We ran PBEsol on Ir₄In₃Sn₃ (space group P2/m) and found that its bulk modulus is 151 GPa. When ruthenium diselenide (space group P3̄m1) is calculated with optB88-vdW, the bulk modulus is 57 GPa. When YLuAg4O8 (space group I-4) is calculated with SevenNet-l3i5 (machine-learned potential), the bulk modulus is 138 GPa. We ran PBEsol on Cu₄NiAl₅ (space group P4/mmm) and found that its bulk modulus is 140 GPa. We ran MACE-MPA-0 (machine-learned potential) on InB₃AsSb₃ (space group Amm2) and found that its bulk modulus is 79 GPa. When CoPd₇ (space group Fm3̄m) is calculated with PBEsol, the bulk modulus is 205 GPa. We ran PBEsol on NaAlSe₂ (space group I4/mcm) and found that its bulk modulus is 32 GPa. We ran PET-OMat-S+D3(BJ) (machine-learned potential) on K₅AgAs₂ (space group R3̄m) (with the lattice vectors of Rb₅AgAs₂) and found that its bulk modulus is 11 GPa. We ran HISS on Sr₂NiCuP₂ (space group P6̄m2) and found that its bulk modulus is 78 GPa. When Nb₆C₃N (space group R3) is calculated with PET-MAD-S 1.6 (machine-learned potential), the bulk modulus is 225 GPa. We ran MACE-MPA-0 (machine-learned potential) on Co₅Ge (space group Cmmm) and found that its bulk modulus is 184 GPa. When HgCd₅S₄Te₂ (space group P3m1) is calculated with MACE-MPA-0 (machine-learned potential), the bulk modulus is 42 GPa.